First-principles data

Within PBEsol, hexagonal CuSe2 (copper diselenide) (P6_3/mmc) is found to have a ρ(300 K) of 34.6 uOhm cm. Within r²SCAN, Zn2Al2Se5 (P-3m1) is found to have an electron effective mass m* of 0.31 m_0. Within PBEsol0+SOC, Mg2AsP7 (P1) (-1% biaxial strain in the (001) plane) is found to have a mean atomic volume of 19.4 Å3/atom. trigonal In2NP (P3m1) (-0.75% biaxial strain in the (0001) plane) was studied in PBEsol, where its strain energy per atom equals 0.972 meV atom⁻¹ and its mean in-plane stress σ∥ (positive = tensile) equals -1.095 GPa. Within HSE06, tetragonal MgHg4STe4 (I-4m2) (+1.5% biaxial strain in the (001) plane, other dimensions held) is found to have a calculated direct gap Eg,dir of 0.448 eV, a strain energy per atom of 4.137 meV atom⁻¹ and a mean in-plane stress σ∥ (positive = tensile) of 1.295 GPa. Within PBEsol+SOC, tetragonal LaCoP (I4_1md) (+1.6% biaxial strain in the (001) plane, other dimensions held) is found to have an electronic DOS in a window of about ±0.2 eV centered on the Fermi energy of 1.079 states/eV per atom. Within PBEsol, cristobalite-type PNO (I2_12_12_1) (-0.8% uniaxial strain along [100]) is found to have a mean atomic volume of 12.5 Å3/atom. Within LDA, TaW7 (P4/mmm) (remark: doubtful) is found to have an electronic DOS in a window of about ±0.2 eV centered on the Fermi energy of 0.372 states/eV per atom. Si2TeS3 (Cm) was studied in optPBE-vdW, where its maximum zone-centre vibrational frequency of the computational cell equals 556.8 cm-1. monoclinic ZnCdSn3O8 (Cm) (+1.5% uniaxial strain along [010]) was studied in PBEsol (remark: doubtful), where its static εr equals 12.0. cubic Cs2RbAsF6 (Fm-3m) (-0.8% uniaxial strain along [110]) was studied in r²SCAN (remark: without LO-TO splitting), where its highest optical phonon frequency at Γ equals 480 cm-1. Within PET-OMAD-S (machine-learned potential), CsKScBiSe4 (P2/m) is found to have a G_Hill of 21.85 GPa, a VRH-averaged elastic modulus E of 55.00 GPa, a νH of 0.259, an aggregate compressional wave velocity VP of 3.561 km/s, a S-wave velocity of the polycrystalline material of 2.032 km/s and a Debye characteristic temperature from elastic data of 218.6 K. Within PET-OMat-S (machine-learned potential), Cs2RbKH4 (Cmmm) is found to have a bulk modulus B0 of 11 GPa. cubic MgHf3N4 (Pm-3m) was studied in SCAN, where its electronic DOS in a window of about ±0.2 eV centered on the Fermi energy equals 0.140 states/eV per atom. tetragonal LiZn2ScO4 (I-42m) (on the lattice of LiZn2AlO4) was studied in DD-RSH-CAM, where its calculated VBM–CBM gap equals 6.45 eV. Within PBEsol, rhombohedral Cd4PbS4Se (R3m) (remark: without LO-TO splitting) is found to have a highest optical phonon frequency at Γ of 297 cm-1.